DFT results

Within r²SCAN, a Nb-on-Cr substitution in L12 CrPt3 (1 out of 8) is found to have a substitution energy of -1.9 eV.

Within GGA-PBEsol, LaTaN2O [Pmc2_1] is found to have an elastic Debye temperature of 463.1 K.